Computed values

PBEsol0 run on Li4Ge2S3O3 (#1) finished: theoretical band gap = 1.87 eV
vdW-DF2 run on HfSeTe (P-3m1), sheet, 3 layers finished: theoretical band gap = 0.00 eV